| crystal | system | method | remark | log₁₀ of the Arrhenius prefactor for the surface reaction starting from the adsorbed state, in s⁻¹, at 250 °C | log k (base 10, k in s⁻¹) for the surface reaction from the adsorbed state at 250 °C |
|---|---|---|---|---|---|
| amorphous Si3N4 with 4.3 NH2 and 4.3 NH per nm² | reaction [C5H7O2]* + Ru(dmpd)2 → dmpd* + [C5H7O2]Ru(dmpd) (Ru(dmpd)2 = bis(2,4-dimethylpentadienyl)ruthenium) at a full inhibitor layer of acetylacetone (enol) (bound by Hacac + NH2* → C5H7O2* + NH3; 3.4 per nm²), less one molecule per cell,, 1.16 nm² cell, gas at 10 Pa | transition-state theory on r2SCAN+rVV10 | not checked against measurements; from a constrained structure, not a true saddle; its edge-sharing tetrahedra may be unusually reactive; one patch of a glass that a learned potential made; the slab has a lower form; with estimated vibrations | 12.9 | -55.7 |